Calculated properties

clean monoclinic HfO$_{2}$($\bar{1}$11) surface, F atom (bonded to 2 Hf of the surface) of the adsorbed product of the step WF6 → WF5* + F*, coverage 0.76 per nm²
functional: PBEsol ΔSCF on r2SCAN+rVV10 geometries
remark: not checked against measurements; the product may have lower forms
F 1s binding energy minus that of F bonded to W in gaseous WF$_{6}$: -3.92 eV